Formula  Symmetry  Case  lab value  Theory  Computed direct band gap [eV]
ZrSiC2  R3m  +2.25% uniaxial strain along [0001]  -  HSE06@PBE  1.764
W3MoS7Se  P3m1  (0001) biaxial strain, ε = -1%  -  HSE06@PBE  1.774
Ge2SiN4  Cc  +2.25% shear deformation between [010] and [001]  -  AM05  2.801
ZnPbO2  P4mm  +2% [100] uniaxial strain  -  HSE06@PBE  3.045
α-GaN  -  (0001) biaxial strain, ε = -1%  unstrained GaN (wurtzite, P63mc): band gap 3.45 eV (298 K)  HSE06@PBE  3.276
SnWO5  Pm  +2.25% biaxial strain in the (010) plane, other dimensions held  -  r2SCAN meta-GGA  2.009
cubic RbSnI3  -  -  -  mBJ+SOC  0.305
4H diamond (C)  P6_3/mmc  -0.8% [0001] uniaxial strain  unstrained C (diamond, Fd-3m): smallest direct gap 7.4 eV (300 K)  B3PW91  7.112
ZrSeTe  -  sheet  -  r2SCAN meta-GGA  0.700
HfSiO4  P2  +1.5% shear deformation between [001] and [010]  -  HSE06@PBE  6.483
K2TiF6  P-3m1  -  -  HSEsol  7.117
zinc-blende ZnS  F-43m  +1.5% uniaxial strain along [111]  unstrained ZnS (β, F-43m): band gap 3.6 eV (0 K)  GGA-PBEsol  2.011
Sc3SbSe3Te3  Pm  -  -  DFT-LDA  0.839
Pb2SnTiO6  P4mm  (001) biaxial strain, ε = -1.5%  -  GGA-PBE  1.902
WMo2S6  P3m1  +1% [11-20] uniaxial strain  -  PBE0@PBE  2.755
KLaSn2O6  P4/mmm  (110) plane strained biaxially by +1.5%, remaining dimensions unchanged  -  HSE06@PBE  3.640